DFT results

At the DFT-HSE06 level, V_O–H complex near the a-Al2O3/a-SiO2 interface (2.1 Å into the a-Al2O3 from interface 1) (remark: one site in one model; a metastable level; the passivant doesn't stay bonded at the defect; an unsure charge correction; its depth differs with its charge; this method missed its lab check) shows a thermodynamic charge-state transition energy (+3/+2) measured from the valence band top of amorphous Al2O3 of 3.61 eV.